Computed values

| compound | space group | case | theory | remark | result | experimental value |
|---|---|---|---|---|---|---|
| wurtzite CdTe | P63mc | (10-10) surface, 4.0 Å film | PBEsol+D3(BJ) | doubtful: it includes the strain energy of another functional's geometry | surface formation energy 0.39 J/m2 | - |
| rutile RuO$_{2}$ | - | neutral vacant oxygen site, 24-atom cell | PBE | - | mean radial displacement of the defect's first coordination shell (positive outward) 0.012 angstrom; maximum host-atom displacement 0.056 angstrom | - |
| Cd4SSeTe2 | R3m | (11-20) face, 4.4 Å thick layer | PET-OMat-S (machine-learned potential) | - | surface formation energy 0.16 J/m2 | - |
| orthorhombic TiIrO$_{4}$(010) surface | Cmmm | 9.7 Å film | PBEsol | - | DOS near E$_{F}$ (about ±0.2 eV) 0.516 states/eV per atom | - |
| Al3PAs2 | C222 | neutral Al-on-As antisite (site 1 of 3), 24-atom cell | LDA | doubtful | net magnetic moment of the simulation cell (spin only) 0.395 μ_B; maximum local spin moment 0.032 μ_B | - |
| SiGe2N4 | P21/m | (010) surface, 6.0 Å film | r2SCAN | - | computed minimum direct energy gap 1.757 eV | - |
| TaVN2 | Cm | - | r2SCAN | doubtful | DOS near E$_{F}$ (about ±0.4 eV) 0.220 states/eV per atom | - |
| rhombohedral MgCdSn$_{2}$O$_{6}$ | R3 | neutral vacant magnesium site, 40-atom cell | PBEsol | - | net magnetic moment of the simulation cell (spin only) 2 μ_B; maximum local spin moment 0.137 μ_B | - |
| trigonal Mg$_{2}$Cd$_{4}$S$_{5}$Se | P3m1 | magnesium-site silver (next to 1 S and 3 Se), 1 in 6 | PBE | - | a-axis length 4.168 angstrom; lattice parameter c 20.52 angstrom; average of the 4 shortest interatomic distances from the doping site 2.595 angstrom; lattice volume change on a per-atom basis 0.168 % | - |
| beta-Si3N4 | P63/m | neutral Si interstitial, 28-atom cell, Si-rich | PBEsol | - | E$_{form}$ 5.94 eV | - |
| InGaN2 | R-3m | (10-10) surface, 5.5 Å film | PBE | - | work function φ 4.79 eV | - |
| rhombohedral TiNbCN | R3m | neutral vacant nitrogen site, 28-atom cell | PBE | - | DOS near E$_{F}$ (about ±0.4 eV) 0.374 states/eV per atom | - |
| trigonal Co$_{2}$Ni(0001) surface | P$\bar{3}$m1 | 18.0 Å film | MEAM (force field) | - | surface formation energy 1.73 J/m2 | - |
| rhombohedral ZnInAlS$_{4}$(11$\bar{2}$0) surface | R3m | 5.9 Å film | PBE | doubtful: the cells may differ in a second way, such as a distortion that only some of them made, so their differences needn't come from the stated change | computed VBM–CBM gap 1.30 eV | - |
| tetragonal Sc$_{2}$InN$_{3}$(110) surface | I4/mmm | 4.6 Å film | PBE | - | ionization potential (IP) 4.01 eV | - |
| face-centered cubic Pt | - | - | PBE | - | B$_{0}$ 260 GPa | bulk modulus = 275.3 GPa |